Simulation summary

Mg4ZnCdS6 in C2/m
functional: PBEsol+D3(BJ)
calculated lowest direct bandgap: 1.552 eV

GaAsSSe3 in P1, #1, using the InAsSSe3 cell parameters
functional: evGW0@r²SCAN
calculated bandgap energy: 2.3 eV

MnCuPt8 in P4/m, #83
functional: LAK
remark: not the ground state
density of electronic states g(E) within roughly 0.4 eV on either side of the Fermi level: 0.731 states/eV per atom
spin polarization near EF: -16.26 %
max. atomic spin moment ms: 4.081 μ_B

In3GaN3Sb in R3m, #160
functional: HSE06 hybrid DFT
average volume per atom: 18 A^3/atom

3R-niobium(IV) selenide
functional: LDA (VWN)
density of electronic states g(E) within roughly 0.2 eV on either side of the Fermi level: 0.940 states/eV per atom
average Fermi velocity: 2.442 10⁵ m/s

YHfAl in P4/nmm, #129
functional: MACE-MPA-0 (machine-learned potential)
Voigt–Reuss–Hill shear modulus: 27.85 GPa
Young's modulus (Voigt–Reuss–Hill average): 74.38 GPa
C11: 90.57 GPa
C12: 70.65 GPa
C13: 56.63 GPa
C33: 132.6 GPa

Al2PSb in R3m, at 3 GPa
functional: DFT (PBEsol)
average volume per atom: 24 A^3/atom

RbAg2AuS2 in C2/m, #12
functional: DFT (PBEsol)
average volume per atom: 27 A^3/atom

Ba2TiSnSe6 in Fm-3m, #225
functional: MACE-MPA-0 (machine-learned potential)
softest optical mode frequency at q = 0 (negative if unstable): -92.30 cm-1

B2PAs in P-4m2, +1.5% biaxial strain in the (100) plane, other dimensions held
functional: r2SCAN meta-GGA
softest optical mode frequency at q = 0 (negative if unstable): 259.9 cm-1

Cs2TeF4Br2 in I4/mmm, #139
functional: DFT (PBEsol)
average volume per atom: 31 A^3/atom

YCd2SbO6 in R3, #146
functional: HSE06 hybrid DFT
average volume per atom: 13 A^3/atom

Hf2TaAl in P4/mmm, #123
functional: SCAN+rVV10
enthalpy of formation: -0.2 eV/atom

Ba2NiAgN in P4/mmm, #123
functional: HSE06 hybrid DFT
remark: without LO-TO splitting
highest optical phonon frequency at Γ: 684 cm-1

MgBe2Sb2 in P-3m1, #164
functional: HSE06 hybrid DFT
remark: doubtful: it includes the strain energy of another functional's geometry
enthalpy of formation: 0.0 eV/atom

Hf2CuAs4 in P-4m2
functional: HSE06 hybrid DFT
density of electronic states g(E) within roughly 0.2 eV on either side of the Fermi level: 0.143 states/eV per atom

ZrGeO4 in I41/a, -1.5% biaxial strain in the (001) plane
functional: HSE06 hybrid DFT
calculated bandgap energy: 6.0 eV

Al7N2P4As in R3m, #160
functional: MACE-MPA-0 (machine-learned potential)
average volume per atom: 18 A^3/atom

barium metaantimonate (BaSb2O6) in P4/mmm, #123, biaxially strained by -2% in the (001) plane
functional: r2SCAN meta-GGA
density of electronic states g(E) within roughly 0.2 eV on either side of the Fermi level: 0.122 states/eV per atom
strain energy: 12.88 meV/atom
mean biaxial stress (tension positive): -7.621 GPa

GaSCl in P21/m, #11, using the AlSCl cell parameters
functional: HSE06+D3
calculated bandgap energy: 4.1 eV

CuHg2GaTe3S in Cm
functional: HSE06 hybrid DFT
average volume per atom: 29 A^3/atom

GeSi3 in P-4m2, #115
functional: r2SCAN meta-GGA
a-axis length: 3.884 Å
c lattice constant: 5.485 Å
volumetric mass density: 3.149 g/cc
average nearest-neighbor distance: 2.369 Å
minimum first-shell distance around Si: 2.361 Å
longest Si bond length in the first coordination shell: 2.393 Å

BaAuAl2Ge in I4mm
functional: DFT (PBEsol)
room-temperature resistivity: 26 μΩ cm

stannic sulfide (SnS2) in Fd-3m, #227
functional: DFT (PBEsol)
bulk modulus K: 41 GPa
experiment: SnS2 (P-3m1): bulk modulus 27.9 GPa

Co2ZrGe2 in I4/mmm, #139
functional: r²SCAN+rVV10
density of electronic states g(E) within roughly 0.2 eV on either side of the Fermi level: 0.517 states/eV per atom

Cd5STe4 in R3m, #160
functional: r²SCAN+rVV10
enthalpy of formation: -0.5 eV/atom

BeCd2ZnS4 in R3m, #160, uniaxial strain ε = +2.4% along [11-20]
functional: DD-RSH-CAM
calculated bandgap energy: 3.1 eV

Sc3In2YN6 in Amm2
functional: HSE06 hybrid DFT
calculated lowest direct bandgap: 1.651 eV

BaLaPd2Sb2 in P-3m1, #164
functional: HISS
average volume per atom: 28 A^3/atom

K2H2S in I4/mmm, #139
functional: PET-OMAD-S (machine-learned potential)
bulk modulus K: 23 GPa

NaAsSe2 in R-3m, #166
functional: DFT-LDA
remark: doubtful
mh* (harmonic average over directions): 0.543 m_e

Sr2AuO2Cl in R-3m, on the lattice of Sr2AuO2Br
functional: r²SCAN+D3(BJ)
remark: without LO-TO splitting
highest optical phonon frequency at Γ: 586 cm-1